YThB5 (Pnma) by r²SCAN → density 6.86 g/cm³, energy above competing phases 9 meV/atom, cohesive energy 6.48 eV/atom, states at Fermi level 0.21 per eV per atom
LuScTe2Se2 (C2/c) by HSE → calculated least direct gap 1.13 eV
NbOF (P63mc) by r²SCAN → electronic permittivity by r2SCAN 9.09
Mg8Pd9Sn8 (F-43m) by r2SCAN, from the optical spectrum → plasma energy of the free electrons 5.21 eV
Cu2ZnBeTe4 (I-42m), spin-orbit: if heavy by the bands' velocities (r2SCAN, with PBEsol's spin-orbit correction) → plasma energy in r2SCAN 3.35 eV
CuAl3Se (P-3m1) by r²SCAN → density 3.86 g/cm³, energy above competing phases 124 meV/atom, cohesive energy 3.78 eV/atom, states at Fermi level 0.35 per eV per atom
Fe5O8 (P4332) by r²SCAN → density 4.79 g/cm³, energy above competing phases 35 meV/atom, cohesive energy 5.13 eV/atom, states at Fermi level 0.27 per eV per atom
Lu2IrB2 (P4/mbm) by r²SCAN → shear modulus 108 GPa, Young's modulus 266 GPa
magnesium selenate (Cmcm) by G₀W₀@r2SCAN (with r2SCAN's spin-orbit coupling added) → calculated least direct gap by G0W0 with spin-orbit coupling 7.16 eV, calculated excess of the least direct gap over the band gap by G0W0 with spin-orbit coupling 0.10 eV
Ca2Cu9Au (11-22) (P-6m2) by r²SCAN → surface energy 1.25 J/m2
KMgAl2P3 (P63mc) by HSE → magnetic moment 0.00 μB/atom
La3Mg2Nb3O14 (P1) by r²SCAN → density 5.54 g/cm³, energy above competing phases 41 meV/atom, cohesive energy 6.67 eV/atom
RaS (Fm-3m), temperature: 300 by r²SCAN → lattice thermal conductivity in its best direction at 300 K by the Boltzmann equation in r2SCAN 6.53 W/(m K), mean lattice thermal conductivity with one isotope of each element at 300 K by the Boltzmann equation in r2SCAN 6.53 W/(m K), share of the heat-carrying phonons' scattering that is by four-phonon collisions at 300 K by the Boltzmann equation in r2SCAN 19.6 %, free path beyond which half of the heat is carried at 300 K by the Boltzmann equation in r2SCAN 148.3 nm, lattice thermal conductivity along a at 300 K by the Boltzmann equation in r2SCAN 6.53 W/(m K), lattice thermal conductivity along b at 300 K by the Boltzmann equation in r2SCAN 6.53 W/(m K)
1T-tantalum disulfide by vdW-DF3-opt2 → density 7.15 g/cm³, energy above competing phases 21 meV/atom, states at Fermi level 0.50 per eV per atom [measured: density = 7.16 g/cm³ (1s, x-ray)]
LiY6Al3S14 (P3) by Meep, on r2SCAN+rVV10 with the gap of HSE06 → efficiency of a flat lens's zone at 532 nm 68 %
La6Ni6P16S (02-21) (R3m), without spin polarization by r²SCAN → surface energy 1.06 J/m2